{"compound": "Li₂Se(110) on top of PrOBr(001)", "method": "r²SCAN+rVV10", "W_sep [J/m²]": 0.36, "minimum interfacial distance [Å]": 2.57, "interface dipole (ID) [eV]": 0.00}
{"compound": "Cu₂GeS₃(010)/SnSe(100) (Pnma) interface", "method": "r²SCAN+rVV10 with HSE06 band edges", "hole barrier from the film into the substrate [eV]": 0.01, "electron barrier from the substrate into the film [eV]": 0.25}
{"compound": "Fm-3m Th(100) on I4/mmm Sr4P2O(001)", "method": "r²SCAN+rVV10 with HSE06 band edges", "remark": "this method failed a lab check: a barrier's change between two metals on one substrate", "electron injection barrier [eV]": 0.03, "hole injection barrier [eV]": 1.88}
{"compound": "P63/mmc Ti(0001) on Pmc21 ScAlN2(100) [wurtzite (11-20)]", "method": "r²SCAN+rVV10", "minimum interfacial distance [Å]": 2.20, "interface dipole (ID) [eV]": 0.85}
{"compound": "GaN/In0.25Al0.75N on GaN(10−10)", "method": "HSE06 + spin-orbit coupling", "calculated band gap Eg of the first layer [eV]": 3.222}
{"compound": "crystalline Ta–amorphous ZrO₂ interface, with 2 interfacial O atoms per nm²", "method": "r²SCAN with HSE06 band edges", "remark": "a learned potential made the glass; doubtful", "hole injection barrier [eV]": 3.988}
{"compound": "Al0.875Ga0.125As/Al0.125Ga0.875As0.9375P0.0625 on GaAs(001)", "method": "HSE06 + spin-orbit coupling", "electron barrier from the first layer into the second layer [eV]": -0.057, "hole barrier from the first layer into the second layer [eV]": -0.417, "calculated band gap Eg of the first layer [eV]": 1.965, "calculated band gap Eg of the second layer [eV]": 1.491}
{"compound": "monoclinic MoTe₂(001) on top of Ag₃PS₄(110)", "method": "r²SCAN+rVV10", "minimum interfacial distance [Å]": 2.84, "interface dipole (ID) [eV]": -0.75}
{"compound": "KI(110) on top of SiC(110) (F4̄3m)", "method": "r²SCAN+rVV10", "W_sep [J/m²]": 0.39, "minimum interfacial distance [Å]": 2.66, "interface dipole (ID) [eV]": -1.75}
{"compound": "PrH₂(110) on top of HfB₂(101̄1)", "method": "r²SCAN+rVV10", "W_sep [J/m²]": 1.64, "minimum interfacial distance [Å]": 2.14, "contact potential Vc [eV]": -2.57}
{"compound": "MoSSe on GaGeTe", "method": "r²SCAN+rVV10", "Eb [meV/Å²]": 15.03, "interlayer spacing [Å]": 3.684, "interfacial dipole shift [eV]": 0.074}
{"compound": "AlNbO₄(201̄)/trigonal SiO₂(101̄0) interface", "method": "r²SCAN+rVV10 with HSE06 band edges", "hole barrier from the film into the substrate [eV]": 1.85, "electron barrier from the substrate into the film [eV]": -0.90}
{"compound": "cubic TaN(100) on top of HgCdTe₂(001) [zincblende (100)]", "method": "r²SCAN+rVV10", "remark": "this method failed a lab check: work of separation", "W_sep [J/m²]": 0.86}
{"compound": "Tc on amorphous Al2O3", "method": "r²SCAN", "remark": "a learned potential made the glass", "vacuum work function of the separated metal slab [eV]": 4.176, "work of adhesion Wad for rigid separation [J/m²]": 2.146}
{"compound": "Fm-3m CoSi2(111) on C2/m In2Ge2O7(010)", "method": "r²SCAN+rVV10", "remark": "this method failed a lab check: work of separation", "W_sep [J/m²]": 1.85}
{"compound": "substitutional In on the Ga site at the Au(001)/GaAs(001) interface", "system": "1.56×10¹⁴/cm²", "method": "HSE", "remark": "an idealized interface; the same calculation in r2SCAN failed its lab check on Si and Ge", "Schottky barrier height for electrons, φBn [eV]": 0.86, "p-type SBH [eV]": 0.49}
{"compound": "NbN(001)–TiAl(101) interface", "method": "r²SCAN+rVV10", "interfacial separation [Å]": 1.95}
{"compound": "NiAl(110) on top of LaInO₃(100)", "method": "r²SCAN+rVV10", "minimum interfacial distance [Å]": 1.91, "interface dipole (ID) [eV]": 1.14}
{"compound": "LaRh(010) on top of K₂SiF₆(111)", "method": "r²SCAN+rVV10", "minimum interfacial distance [Å]": 2.87, "interface dipole (ID) [eV]": 1.60}
{"compound": "rutile-structured SiO₂(100)–Sb(0001) interface", "method": "r²SCAN+rVV10 with HSE06 band edges", "electron injection barrier [eV]": 2.26}
{"compound": "Si₃Ge(112) [diamond structure (110)]/trigonal Si₃N₄(101̄0) interface", "method": "r²SCAN+rVV10 with HSE06 band edges", "hole barrier from the film into the substrate [eV]": 2.09, "electron barrier from the substrate into the film [eV]": -3.22}
{"compound": "Co₃O₄(110) on top of AlGaAs₂(112) [zincblende (110)]", "method": "r²SCAN+rVV10", "W_sep [J/m²]": 1.86, "minimum interfacial distance [Å]": 1.78, "interface dipole (ID) [eV]": -0.22}
{"compound": "Fe(110) on top of cubic CdS(110)", "method": "r²SCAN+rVV10", "minimum interfacial distance [Å]": 2.32, "interface dipole (ID) [eV]": 0.40}
{"compound": "ScSe(100) on top of MnIr(112)", "method": "r²SCAN+rVV10", "W_sep [J/m²]": 2.65, "minimum interfacial distance [Å]": 2.48, "contact potential Vc [eV]": -1.36}